Calculated properties

| Compound | Symmetry | System | Method | Remark | Surface energy per unit area [J m-2] |
|---|---|---|---|---|---|
| Pt-Cu compound PtCu₆ | R3̄m, No. 166 | (101̄1)-oriented surface, 10.4 Å thick film | GGA-PBEsol | - | 1.83 |
| Al₄GaN₂As₃ | R3m, No. 160 | (112̄0)-oriented surface, 3.7 Å thick film | HSE | doubtful: it includes the strain energy of another functional's geometry | 0.11 |